Computed values

1. hexagonal MgPd2Ga (P63/mmc): GGA-PBEsol electronic density of states near the Fermi level (within about 0.4 eV) 0.396 states/eV per atom
2. cubic Rb2OsF6 (Fm-3m): SevenNet-l3i5 (machine-learned potential) atomic volume 18.7 Å³/atom
3. KNa2VO4, (100) film, approximately 14 Å thick, indexed in the ordered unit cell, with Se on the outermost O sites: LDA VBM depth below vacuum 6.27 eV
4. monoclinic Ni2AlP (P21/c): HISS electronic density of states near the Fermi level (within about 0.4 eV) 0.207 states/eV per atom
5. cubic Cs2NaWF6 (Fm-3m), substitutional Ba on the Cs site (BaCs), substituted fraction x = 1/6: r²SCAN (remark: doubtful: the average over energy may be far from the value at the Fermi level itself, and can even change the other way) electronic density of states near the Fermi level (within about 0.4 eV) 0.746 states/eV per atom
6. orthorhombic LaLuTa2N4O2 (Fmm2): MACE-MPA-0 (machine-learned potential) Γ-point frequency of the computational cell's topmost phonon branch 919.8 cm^-1
7. hexagonal MgNiP (P63/mmc), substitutional B on the P site (BP), substituted fraction x = 1/8: AM05 electronic density of states near the Fermi level (within about 0.4 eV) 0.452 states/eV per atom
8. rhombohedral Mg3Ag2Al7 (R-3m): HSEsol electronic density of states near the Fermi level (within about 0.4 eV) 0.283 states/eV per atom
9. tetragonal Ta2FeB2 (P4/mbm): GGA-PBEsol electronic density of states near the Fermi level (within about 0.4 eV) 0.467 states/eV per atom, spin polarization P close to the Fermi level 39.56 %, highest spin moment of any atom 1.543 Bohr magnetons
10. trigonal Nb3TiC2Ge2 (P3m1): HSE12s electronic density of states near the Fermi level (within about 0.2 eV) 0.406 states/eV per atom
11. orthorhombic CuGe2P3 (Imm2), (100) surface plane, thickness t = 7.6 Å: r2SCAN+rVV10 WF 5.15 eV
12. monoclinic GeSi3C3Sn (Pm), neutral Ge vacancy (VGe), 32-atom supercell, referenced to the pure elements: MS-PBEl (remark: doubtful: it includes the strain energy of another functional's geometry) E_form 1.24 eV
13. monoclinic Hf6NbC4N3 (Cm): r²SCAN electronic density of states near the Fermi level (within about 0.4 eV) 0.200 states/eV per atom
14. pyrite palladium dinitride, (001) surface plane, thickness t = 4.8 Å: mBEEF E_vac − E_CBM 4.06 eV
15. Ca2SnGeSe4 (P2/m), neutral Ge vacancy, 32-atom cell: WC calculated largest gap near EF 1.186 eV, calculated energy gap between occupied and unoccupied states 0.000 eV
16. tetragonal TaRh2Ni (P4/mmm), neutral Ni vacancy (VNi), 32-atom host supercell: r²SCAN mean outward relaxation of the nearest neighbours around the defect -0.016 Å, maximum atomic displacement in the host lattice 0.044 Å
17. tetragonal BaNiSi (P4/nmm): MACE-MPA-0 (machine-learned potential) atomic volume 28.1 Å³/atom
18. tetragonal RuIrCu (P4/nmm), (001) surface plane, thickness t = 10.8 Å: r²SCAN electronic density of states near the Fermi level (within about 0.2 eV) 0.999 states/eV per atom
19. Au4Ag5InSn2 (P3m1), Ga substituting for Sn (site 1 of 2), 1 in 8: HSE electronic density of states near the Fermi level (within about 0.4 eV) 0.264 states/eV per atom
20. NbW8 (I4/mmm): GGA-PBEsol electronic density of states near the Fermi level (within about 0.4 eV) 0.426 states/eV per atom
21. monoclinic Na2ZnO2 (P21/c), neutral Na vacancy (VNa) (site 1 of 2), 40-atom host supercell: GGA-PBEsol (remark: doubtful: the moment doesn't fit the electron count, so bands are partly filled on this k-mesh) calculated largest gap near EF 1.566 eV, calculated energy gap between occupied and unoccupied states 0.000 eV
22. NiAg4Al5 (Pm), neutral Al vacancy (site 4 of 5), 40-atom cell: GGA-PBEsol electronic density of states near the Fermi level (within about 0.4 eV) 0.304 states/eV per atom
23. monoclinic Y3Sc2 (C2/c), (001) surface plane, thickness t = 8.3 Å: HSE WF 3.16 eV
24. tetragonal Sc4BBi2 (I4/mmm), (001) surface plane, thickness t = 15.0 Å: LDA (remark: doubtful: it includes the strain energy of another functional's geometry) surface energy σ 0.67 J m-2